Task: estimate the PBEsol on HSE06 geometries result for a regular C-C bond with added 2 F (charge -2; 0.2 Å into the amorphous SiO2 from the interface at the Si face (0001) of 4H-SiC; nearest its centre are H at 0.6 Å, C at 1.2 Å and F at 1.4 Å) in a stack of SiO2/4H-SiC stack with (0001) and (000-1) interfaces (model 4) (remark: atoms' shifts narrowly missed their lab check; one small model of the interface; the passivant doesn't stay bonded at the defect).
Answer: initial-state C 1s binding energy shift due to the defect, for a single atom 1.2 Å from the defect centre -1.26 eV, initial-state C 1s binding energy shift due to the defect, for a single atom 2.0 Å from the defect centre -0.96 eV, initial-state C 1s binding energy shift due to the defect, for a single atom 2.1 Å from the defect centre -1.07 eV, initial-state Si 2p binding energy shift due to the defect, for a single atom 2.6 Å from the defect centre -0.74 eV, initial-state C 1s binding energy shift due to the defect, for a single atom 2.6 Å from the defect centre -1.03 eV and initial-state Si 2p binding energy shift due to the defect, for a single atom 2.7 Å from the defect centre -0.73 eV